Pt₆AgAu₃Cu₄ (No. 1) / PET-OMAD-S (machine-learned potential) / formation energy -0.01 eV per atom
MgIr₄ (No. 87) / OFR2 (remark: doubtful: it includes the strain energy of another functional's geometry) / formation energy -0.14 eV per atom
RaFAt (P4/nmm) / DFT (r2SCAN) / formation energy -3.14 eV per atom
KBaSb (No. 194) / DFT (r2SCAN) / formation energy -1.02 eV per atom
CsVS₃ (No. 2) / MACE-MPA-0 (machine-learned potential) (remark: doubtful: it relaxed to a cell whose proportions differ from the given one's by over 8%) / formation energy -0.99 eV per atom
Nb₂Ir₆AlSi₃ (No. 107) / GAM / formation energy -0.88 eV per atom
CaAu₄P₂ (No. 136) / PET-MAD-S 1.6 (machine-learned potential) / formation energy -0.37 eV per atom
URhSn (No. 189) / DFT (r2SCAN) / formation energy -0.65 eV per atom
Sn4Bi2P (R-3m) / vdW-DF-cx / formation energy 0.01 eV per atom
Ti4AlN3 (P63/mmc) / DFT (PBEsol) (remark: doubtful: it includes the strain energy of another functional's geometry) / formation energy -1.82 eV per atom
BaZnSn₂ (No. 63) / DFT (r2SCAN) / formation energy -0.54 eV per atom
Sr₂SnP₂ (No. 36) / DFT (r2SCAN) / formation energy -0.97 eV per atom